When monoclinic Zn4TeSeS2 (space group Cm, #8) (superlattice with 1/1 periodicity) is calculated with GGA-PBEsol, the volume is 22.1 Å³ per atom.

We ran r²SCAN on SnMgSiGeN4 (space group Pm) (2 + 2 superlattice) and found that its volume is 12.7 Å³ per atom.

When hexagonal WSeS (tungsten sulfide selenide) (space group P-6m2, #187) (superlattice with 2/2 periodicity) is calculated with PBE+D3(BJ), the volume is 18.6 Å³ per atom.

We ran r²SCAN on rhombohedral TaCuO3 (space group R-3c, #167) and found that its volume is 11.0 Å³ per atom.

When Nb6IrAu (space group P-4m2) (2 + 2 superlattice) is calculated with GGA-PBE, the volume is 17.6 Å³ per atom.

When TiNbRu4Al2 (space group P4/mmm) (2 + 2 superlattice) is calculated with SevenNet-0 (machine-learned potential), the volume is 14.5 Å³ per atom.

We ran GGA-PBEsol on rhombohedral Mo3Nb (space group R-3m, #166) and found that its volume is 15.7 Å³ per atom.

We ran MACE-MPA-0 (machine-learned potential) on Mg4SSe2Te (space group I-42m) and found that its volume is 27.7 Å³ per atom.